With r2SCAN, we obtain for a sheet of Hf2TaSSe5 a DOS within ~0.4 eV of EF of 0.336 states/eV per atom.
With r²SCAN+D3(BJ)-ATM, we obtain for Bi substituting for Mg in MgCu2O3 in Pmmn (1 in 8) a DOS within ~0.4 eV of EF of 0.365 states/eV per atom.
With PBEsol, we obtain for Ga substituting for Ge (site 5 of 8) in Sn3Ge8Si3 in Cm (1 in 16) (remark: doubtful: it relaxed to a cell whose proportions differ from the given one's by over 8%) a DOS within ~0.4 eV of EF of 0.132 states/eV per atom.
Calculations on a substitutional Ca impurity at the In site in Bi2Te3-type indium(III) telluride in R-3m (1 of 14 replaced) with r²SCAN-L (remark: doubtful: the cells may differ in a second way, such as a distortion that only some of them made, so their differences needn't come from the stated change) yield a DOS within ~0.4 eV of EF of 0.404 states/eV per atom.
Calculations on a neutral Fe-on-Pt antisite (next to 2 Fe, 7 Pd and 3 Pt) in Fe2Pt5Pd5 in C2/m (36-atom cell) with TM yield a DOS within ~0.4 eV of EF of 0.908 states/eV per atom, a spin polarization around the Fermi energy of -19.57 %, a total magnetization of the cell of 31.57 μ_B and a largest atomic spin magnetic moment of 3.311 μ_B.
Calculations on hexagonal Lu5Rh3 in P6_3/mcm with HSEsol yield a DOS within ~0.4 eV of EF of 0.546 states/eV per atom.
Calculations on Se substituting for S (site 3 of 6) in Sn2S3Te in P3m1 (1 in 18) with rVV10 yield a DOS within ~0.4 eV of EF of 0.320 states/eV per atom.
With r2SCAN, we obtain for monoclinic MoPt4 in C2/m a DOS within ~0.4 eV of EF of 0.868 states/eV per atom.